ωB97M-V/C-PCM//B3LYP-D4 run on aqueous cleavage of the Si-Si bond of SiH2-SiH2 in the ring SiH2(SiH2)3 (a cluster model of amorphous silicon) by F⁻, extra explicit waters: 3, etchant: 1 M, mechanism: associative (remark: this method missed its lab check) finished: G(reactant complex) − G(separated reactants) at 25 °C = 27.8 kJ/mol, ΔG‡(TS1) vs. separated reactants (Si–F formation, 25 °C) = 46.6 kJ/mol, Gibbs free energy of the first intermediate (adduct) relative to the separated reactants at 25 °C = 32.7 kJ/mol, relative Gibbs energy of TS2 (Si-Si cleavage, 25 °C, separated reactants = 0) = 34.9 kJ/mol, ΔG(IM2) relative to isolated reactants (bond cleaved, new group on central atom, T = 25 °C) = 19.6 kJ/mol, Gibbs free energy of intermediate 3 (bond cleaved, new group on the central atom) relative to the separated reactants at 25 °C = 20.6 kJ/mol
r2SCAN-D4/SMD//B3LYP-D4 run on aqueous cleavage of the Si-O bond of Si(CH3)3-OSi(OH)3 (a cluster model of a silylated oxide or low-k film) by H3PO4, 1 M etchant, +3 explicit H2O, direct reaction, no adduct formed (remark: this method missed its lab check) finished: G(reactant complex) − G(separated reactants) at 25 °C = 6.9 kJ/mol, Gibbs energy of the transition state relative to the separated reactants (Si-O forms, Si-O breaks and H transfer, 25 °C) = 102.5 kJ/mol, relative Gibbs energy of the post-reaction complex (25 °C, separated reactants as zero) = 7.1 kJ/mol
ωB97M-V/C-PCM//B3LYP-D4 run on Si-Si bond oxidation in an aqueous medium with HO₂⁻ as the oxidant (silicon represented by a SiF₃-SiH₃ cluster), 1 M etchant, +3 explicit H2O, multi-step oxidation (remark: this method missed its lab check) finished: G(reactant complex) − G(separated reactants) at 25 °C = 18.9 kJ/mol, Gibbs free energy of the first intermediate (adduct) relative to the separated reactants at 25 °C = 13.4 kJ/mol, free energy of intermediate 2 (an adduct) with respect to the isolated reactants at 25 °C = -70.5 kJ/mol, ΔG of TS3 vs. separated reactants (Si-O bond forming, 3 H transfers, 25 °C) = -0.2 kJ/mol, relative free energy ΔG of the adduct INT3 at 25 °C with the separated reactants as reference = -42.9 kJ/mol, ΔG(separated reactants → adduct Int4) at 25 °C = -62.6 kJ/mol
ωB97M-V/SMD//B3LYP-D4 run on the aqueous oxidation of the Ge-Ge bond of GeF3-GeH3 (a cluster model of germanium) by H2O2, 3 further explicit waters, etchant at 1 mol/L, multistep oxidation (remark: this method missed its lab check) finished: G(reactant complex) − G(separated reactants) at 25 °C = 23.1 kJ/mol, Gibbs energy change ΔG at 25 °C on going from the separate reactants to the first transition state (in which Ge–O forms, Ge–Ge breaks and H is transferred) = 38.7 kJ/mol, Gibbs energy of the first intermediate relative to the separated reactants (with the bond broken and nothing in its place, 25 °C) = 16.2 kJ/mol, Gibbs free energy of the second intermediate (bond cleaved, nothing in its place) relative to the separated reactants at 25 °C = 18.8 kJ/mol, Gibbs energy of the third intermediate relative to the separated reactants (with the bond broken and nothing in its place, 25 °C) = 15.5 kJ/mol, Gibbs energy of the fourth transition state relative to the separated reactants (Ge-O forms, O-O breaks and H transfer, 25 °C) = 88.1 kJ/mol